Within HSE06, a Bi(i) center in Sr2Bi2O7 (Imma) is found to have an ε(4+/5+) − Ev of 0.89 eV and an Ec − ε(4+/5+) of 0.78 eV.